formula	space group	case	theory	S–Dy nearest-neighbour bond length for charge -1 [Å]	off-centre displacement of the S atom at charge -1 [Å]
Dy2O3	Ia-3	S substituting for O (S(O))	DFT (r2SCAN)	2.49	0.40